Simulation summary

r2SCAN+rVV10 predicts that NiSi2(111) on top of TiO2(100) (P4_2/mnm), coincidence cell 4 (remark: this method failed a lab check: work of separation) has a work per unit area to separate the interface into two free surfaces of 1.08 J/m2.

r2SCAN+rVV10 predicts that ZrSi2(021) on top of Tm(10-10) has a work per unit area to separate the interface into two free surfaces of 3.35 J/m2, a minimum atom–atom distance between film and substrate of 2.76 Å and a junction contact potential of 1.25 eV.

r2SCAN+rVV10 gives FeP2(101) on top of Ge(100) a work per unit area to separate the interface into two free surfaces of 2.15 J/m2, a minimum atom–atom distance between film and substrate of 2.41 Å and an interface dipole of 0.0962 eV.

r2SCAN+rVV10 gives the Sn(100)/ML MoSSe (Se side down) contact a rigid work of separation of 0.411 J/m2, a vertical distance between the monolayer and the surface of 3.38 Å, a contact work function of 4.22 eV and a VL shift on addition of the two-dimensional layer of 1.00 eV.

r2SCAN+rVV10 with HSE06 band edges predicts that Gd3NbO7(010) with a HoS(100) overlayer (remark: this method failed a lab check: a barrier's change between two metals on one substrate; 4f levels left out) has an n-type SBH of 0.728 eV and a p-type SBH of 3.53 eV.

DFT-r2SCAN gives rhombohedral Zn3Al2Te6 [#146] a bulk elastic modulus of 36 GPa.

DFT-r2SCAN predicts that the amorphous Ta0.8Al0.2O2.3/4H-SiC interface (remark: a learned potential made the glass) has an insulator mass density ρ of 6.38 g/cm3 and an ε_inf (insulator) of 3.74.

DFT-r2SCAN gives orthorhombic HfZr [#51] a bulk elastic modulus of 103 GPa.

r2SCAN+rVV10 with HSE06 band edges gives a NaScO2(0001)/YOF(0001) heterostructure a band offset VBM(NaScO2) − VBM(YOF) of 3.86 eV and a band offset CBM(NaScO2) − CBM(YOF) of 2.99 eV.

dielectric-dependent PBE0 gives the amorphous Nb0.9Si0.1O2.45/GaN interface (remark: a learned potential made the glass) a calculated Eg of the dielectric of 5.22 eV.

r2SCAN+rVV10 predicts that the interface between CuPd(110) and MoN-terminated MoN(11−20) has a reversible work per unit area to separate the interface into two free surfaces of 3.19 J/m2, an adhesion energy Wad (capped at twice the metal's surface energy) of 3.19 J/m2, a wetting angle of 50.6 deg and an interface distance d_int of 2.11 Å.

r2SCAN+rVV10 with HSE06 band edges gives Pnma Sb2S3(100) on I-42d AgInSe2(101) a band offset VBM(Sb2S3) − VBM(AgInSe2) of -0.252 eV and a band offset CBM(Sb2S3) − CBM(AgInSe2) of 0.650 eV.

r2SCAN+rVV10 predicts that I4/mmm In(101) on P63/mmc Ru2B3(10-10) has a work per unit area to separate the interface into two free surfaces of 2.31 J/m2, a minimum atom–atom distance between film and substrate of 2.44 Å and a junction contact potential of -1.11 eV.

r2SCAN+rVV10 gives ZnSe(110) on top of La2Hf2O7(110) a work per unit area to separate the interface into two free surfaces of 0.721 J/m2, a minimum atom–atom distance between film and substrate of 1.96 Å and an interface dipole of 1.57 eV.

r2SCAN+rVV10 with HSE06 band edges predicts that a KO(110)/Ag2O(110) heterostructure has a band offset VBM(KO) − VBM(Ag2O) of 0.0694 eV and a band offset CBM(KO) − CBM(Ag2O) of 3.28 eV.

r2SCAN+rVV10 gives CsAu(110) on top of ZnTiO3(10-14) a work per unit area to separate the interface into two free surfaces of 0.712 J/m2, a minimum atom–atom distance between film and substrate of 2.53 Å and an interface dipole of -2.20 eV.